{"formula": "InGaZnO4 (amorphous, low density, 4.75 g/cm³)", "case": "O atom (neighbours Zn at 1.91 Å (which has 4 O), In at 2.07 Å (4 O), In at 2.20 Å (5 O); 2.87 Å from the defect) at an O vacancy (charge 0; the missing O was bonded to 3 In; nearest metals In at 1.8 Å, In at 1.9 Å, In at 2.3 Å, Ga at 3.2 Å and Zn at 3.6 Å)", "xc": "HSE06 on r2SCAN geometries", "remark": "such values missed their lab check; a learned potential made the glass", "nuclear quadrupole coupling constant C_Q of ¹⁷O [MHz]": 5.04, "EFG asymmetry parameter η": 0.61}